Simulation summary

* Ti5Pt6Al (Cmmm): r2SCAN meta-GGA electron occupation of the 3d subshell per titanium atom 2.9, Ti 3d-band center vs. EF (occupied states) -2.26 eV, electron occupation of the 5d subshell per platinum atom 8.9, Pt 5d-band center vs. EF (occupied states) -4.27 eV, electron occupation of the 3p subshell per aluminum atom 2.5, Al 3p-band center vs. EF (occupied states) -4.16 eV
* Tl2CS3 (No. 15): r2SCAN+rVV10 electron occupation of the 6s subshell per thallium atom 1.9, occupied Tl 6s band center relative to the valence band maximum -4.06 eV, electron occupation of the 6p subshell per thallium atom 1.0, electron occupation of the 2p subshell per carbon atom 3.1, electron occupation of the 3p subshell per sulfur atom 4.3, occupied S 3p band center relative to the valence band maximum -2.57 eV
* Ba5PdAu4 (P4/mmm): r2SCAN meta-GGA electron occupation of the 5p subshell per barium atom 6.0, Ba 5p-band center vs. EF (occupied states) -14.27 eV, electron occupation of the 4d subshell per palladium atom 9.7, Pd 4d-band center vs. EF (occupied states) -2.48 eV, electron occupation of the 5d subshell per gold atom 9.8, Au 5d-band center vs. EF (occupied states) -4.60 eV
* Mg2IrSn2 intermetallic (No. 12): r2SCAN meta-GGA electron occupation of the 5d subshell per iridium atom 8.5, Ir 5d-band center vs. EF (occupied states) -2.63 eV, electron occupation of the 5s subshell per tin atom 1.6, Sn 5s-band center vs. EF (occupied states) -7.64 eV, electron occupation of the 5p subshell per tin atom 3.2, Sn 5p-band center vs. EF (occupied states) -3.12 eV
* Ba3Au4In4 intermetallic (No. 217): r2SCAN meta-GGA electron occupation of the 5p subshell per indium atom 2.6, In 5p-band center vs. EF (occupied states) -2.46 eV
* NiPd3Sb2 (Ibam): r2SCAN meta-GGA electron occupation of the 3d subshell per nickel atom 8.9, Ni 3d-band center vs. EF (occupied states) -1.88 eV, electron occupation of the 4d subshell per palladium atom 9.4, Pd 4d-band center vs. EF (occupied states) -3.28 eV, electron occupation of the 5s subshell per antimony atom 1.6, Sb 5s-band center vs. EF (occupied states) -10.13 eV
* lanthanum cobalt oxide La4Co3O10 (No. 42): r2SCAN+U electron occupation of the 5d subshell per lanthanum atom 1.1, La 5d-band center vs. EF (occupied states) -3.93 eV, electron occupation of the 4f subshell per lanthanum atom 0.2, La 4f-band center vs. EF (occupied states) -2.98 eV, electron occupation of the 3d subshell per cobalt atom 7.1, Co 3d-band center vs. EF (occupied states) -3.62 eV
* thallium lead cadmium oxide Tl4PbCdO8 (No. 160): r2SCAN meta-GGA electron occupation of the 6p subshell per lead atom 0.9, Pb 6p-band center vs. EF (occupied states) -5.17 eV, electron occupation of the 4d subshell per cadmium atom 9.9, Cd 4d-band center vs. EF (occupied states) -8.85 eV, electron occupation of the 2p subshell per oxygen atom 4.9, O 2p-band center vs. EF (occupied states) -4.18 eV
* Y3AgIn2 intermetallic (No. 164): r2SCAN meta-GGA electron occupation of the 4d subshell per yttrium atom 2.0, Y 4d-band center vs. EF (occupied states) -1.95 eV, electron occupation of the 4d subshell per silver atom 9.8, Ag 4d-band center vs. EF (occupied states) -5.00 eV, electron occupation of the 5s subshell per indium atom 1.2, In 5s-band center vs. EF (occupied states) -5.87 eV
* PoBr (C2/m): r2SCAN+rVV10 electron occupation of the 6p subshell per polonium atom 3.6, occupied Po 6p band center relative to the valence band maximum -2.97 eV, electron occupation of the 4p subshell per bromine atom 5.4, occupied Br 4p band center relative to the valence band maximum -2.10 eV
* Fr2SnBi2 intermetallic (No. 72): r2SCAN+rVV10 electron occupation of the 5s subshell per tin atom 1.4, occupied Sn 5s band center relative to the valence band maximum -7.31 eV, electron occupation of the 5p subshell per tin atom 2.5, electron occupation of the 6s subshell per bismuth atom 1.8, occupied Bi 6s band center relative to the valence band maximum -10.36 eV, electron occupation of the 6p subshell per bismuth atom 3.9
* Y5Co4Si10 (P4/mbm): r2SCAN meta-GGA electron occupation of the 4d subshell per yttrium atom 2.3, Y 4d-band center vs. EF (occupied states) -2.87 eV, electron occupation of the 3d subshell per cobalt atom 8.0, Co 3d-band center vs. EF (occupied states) -1.87 eV, electron occupation of the 3p subshell per silicon atom 2.8, Si 3p-band center vs. EF (occupied states) -3.30 eV
* Yb2Ge2O7 (No. 227): r2SCAN meta-GGA electron occupation of the 4p subshell per germanium atom 1.0, occupied Ge 4p band center relative to the valence band maximum -4.77 eV, electron occupation of the 2p subshell per oxygen atom 5.0, occupied O 2p band center relative to the valence band maximum -2.84 eV
* FeCo3Ir intermetallic (No. 12): r2SCAN meta-GGA electron occupation of the 3d subshell per iron atom 6.6, Fe 3d-band center vs. EF (occupied states) -3.07 eV, electron occupation of the 3d subshell per cobalt atom 7.7, Co 3d-band center vs. EF (occupied states) -2.86 eV, electron occupation of the 5d subshell per iridium atom 8.1, Ir 5d-band center vs. EF (occupied states) -3.47 eV
* WRhIr2 (Amm2): r2SCAN meta-GGA electron occupation of the 5d subshell per tungsten atom 4.8, W 5d-band center vs. EF (occupied states) -3.91 eV, electron occupation of the 4d subshell per rhodium atom 8.2, Rh 4d-band center vs. EF (occupied states) -3.65 eV, electron occupation of the 5d subshell per iridium atom 7.8, Ir 5d-band center vs. EF (occupied states) -4.11 eV
* thallium vanadium fluoride Tl4V3F10 (No. 139): r2SCAN+U electron occupation of the 6s subshell per thallium atom 1.9, occupied Tl 6s band center relative to the valence band maximum -5.12 eV, electron occupation of the 6p subshell per thallium atom 0.5, occupied Tl 6p band center relative to the valence band maximum -6.25 eV, electron occupation of the 3d subshell per vanadium atom 3.4, occupied V 3d band center relative to the valence band maximum -0.78 eV
* Cu3Zn2Ga8 intermetallic (No. 10): r2SCAN meta-GGA electron occupation of the 4p subshell per gallium atom 2.3, Ga 4p-band center vs. EF (occupied states) -4.05 eV
* Pd5PtCu4 (P4/mmm): r2SCAN meta-GGA electron occupation of the 4d subshell per palladium atom 9.4, Pd 4d-band center vs. EF (occupied states) -2.61 eV, electron occupation of the 5d subshell per platinum atom 9.0, Pt 5d-band center vs. EF (occupied states) -3.03 eV, electron occupation of the 3d subshell per copper atom 9.8, Cu 3d-band center vs. EF (occupied states) -2.14 eV
* CaYPd4In2 (P-6m2): r2SCAN meta-GGA electron occupation of the 4d subshell per yttrium atom 1.9, Y 4d-band center vs. EF (occupied states) -2.58 eV, electron occupation of the 4d subshell per palladium atom 9.4, Pd 4d-band center vs. EF (occupied states) -3.06 eV, electron occupation of the 5s subshell per indium atom 1.3, In 5s-band center vs. EF (occupied states) -5.87 eV
* Ti4ZnAl11 intermetallic (No. 99): r2SCAN meta-GGA electron occupation of the 3d subshell per titanium atom 3.2, Ti 3d-band center vs. EF (occupied states) -1.73 eV, electron occupation of the 3d subshell per zinc atom 9.9, Zn 3d-band center vs. EF (occupied states) -7.53 eV, electron occupation of the 3p subshell per aluminum atom 2.3, Al 3p-band center vs. EF (occupied states) -3.84 eV
* Bi2CuO3(SO4) (No. 15): r2SCAN+U electron occupation of the 6s subshell per bismuth atom 1.8, occupied Bi 6s band center relative to the valence band maximum -8.22 eV, electron occupation of the 6p subshell per bismuth atom 1.3, occupied Bi 6p band center relative to the valence band maximum -3.53 eV, electron occupation of the 3d subshell per copper atom 9.2, occupied Cu 3d band center relative to the valence band maximum -3.10 eV
* TaMnNi intermetallic (No. 74): r2SCAN meta-GGA electron occupation of the 5d subshell per tantalum atom 4.1, Ta 5d-band center vs. EF (occupied states) -2.37 eV, electron occupation of the 3d subshell per manganese atom 5.7, Mn 3d-band center vs. EF (occupied states) -2.91 eV, electron occupation of the 3d subshell per nickel atom 8.7, Ni 3d-band center vs. EF (occupied states) -2.54 eV
* La5Au4Zn (P4/mmm): r2SCAN meta-GGA electron occupation of the 3d subshell per zinc atom 9.9, Zn 3d-band center vs. EF (occupied states) -7.17 eV
* cesium copper fluoride CsCu2F7 (No. 15): r2SCAN meta-GGA electron occupation of the 5p subshell per cesium atom 6.0, occupied Cs 5p band center relative to the valence band maximum -4.10 eV, electron occupation of the 3d subshell per copper atom 8.8, occupied Cu 3d band center relative to the valence band maximum -2.43 eV, electron occupation of the 2p subshell per fluorine atom 5.6, occupied F 2p band center relative to the valence band maximum -2.48 eV